Computed values

## LiSbS2 in Fd-3m
r²SCAN+rVV10 results
formation energy per atom: -0.7 eV/atom

## tetragonal NaPd2In in #139
PBEsol results
formation energy per atom: -0.3 eV/atom

## rhombohedral cesium hexafluorotantalate(V) (CsTaF6) in #146, without spin polarization
r2SCAN results
formation energy per atom: -3.5 eV/atom

## hexagonal Hg3AsSe4I in #186
r²SCAN+rVV10 results
formation energy per atom: -0.3 eV/atom

## tetragonal Zr5Si3 in #140
r2SCAN results
formation energy per atom: -0.8 eV/atom
experimental value: Zr5Si3 (P63/mcm): formation enthalpy = -146.7 kcal/mol (298 K)

## cubic Au4Al in #198
r2SCAN results
formation energy per atom: -0.2 eV/atom

## monoclinic AgMgF5 in #15
r2SCAN results
formation energy per atom: -2.2 eV/atom

## trigonal yttrium dioxymonocyanamide (Y2O2(CN2)) in #164
r²SCAN+D4 results
formation energy per atom: -2.4 eV/atom

## tetragonal CsAuIBr2 in #139
r²SCAN+rVV10 results
formation energy per atom: -0.9 eV/atom

## KNaAl4Ge2 in P4/nmm
r2SCAN results
formation energy per atom: -0.2 eV/atom

## Be2Al2S5 in P1
r2SCAN results
formation energy per atom: -1.2 eV/atom

## SiHBr in C2/m
r²SCAN+D4 results
formation energy per atom: -0.3 eV/atom

## tetragonal SrCdBi2 in #139
r²SCAN+rVV10 results
formation energy per atom: -0.6 eV/atom

## melilite-type Eu2MgSi2O7
r2SCAN results
formation energy per atom: -3.2 eV/atom

## orthorhombic Sr2HfTe4 in #55
r²SCAN+rVV10 results
formation energy per atom: -1.5 eV/atom

## cubic LiPtSb in #216
PBEsol results
formation energy per atom: -0.6 eV/atom

## rhombohedral YbZrO3 in #161
r2SCAN results
formation energy per atom: -3.6 eV/atom

## Tl2Si4O9 in P63/m
r2SCAN results
formation energy per atom: -2.6 eV/atom

## orthorhombic Sc3BeC4 in #71
r2SCAN results
formation energy per atom: -0.5 eV/atom

## HfTiNCl2 in P3m1
r²SCAN+rVV10 results
formation energy per atom: -1.9 eV/atom

## Pt3Hg2Tl in P6/mmm
PBEsol results
formation energy per atom: -0.1 eV/atom

## orthorhombic Rb2Pd3S4 in #69
r²SCAN+rVV10 results
formation energy per atom: -0.9 eV/atom

## tetragonal Bi2CdTa2O9 in #139
r2SCAN results
formation energy per atom: -2.2 eV/atom

## hexagonal Os2B3 in #194
r2SCAN results
formation energy per atom: -0.3 eV/atom

## cubic Lu2MgRh in #225
r²SCAN+rVV10 results
formation energy per atom: -0.4 eV/atom

## Tl4AuTe2I in I4/mcm, no spin
r²SCAN+rVV10 results
formation energy per atom: -0.3 eV/atom

## C15 YbPt2
r²SCAN+D4 results
formation energy per atom: -1.1 eV/atom

## tetragonal NaBe2As2 in #139
r²SCAN+rVV10 results
formation energy per atom: -0.4 eV/atom

## cubic Li5Pt6P6 in #229
PBEsol results
formation energy per atom: -0.7 eV/atom

## Na2CdZnF6 in R3
LDA results
formation energy per atom: -2.6 eV/atom

## monoclinic rubidium tribromide (RbBr3) in #14
r²SCAN+rVV10 results
formation energy per atom: -1.0 eV/atom
experimental value: RbBr3 (Pnma): formation enthalpy = -100 kcal/mol, or -1.084 eV/atom (298 K)

## MgPd6BSb in F-43m
r2SCAN results
formation energy per atom: -0.5 eV/atom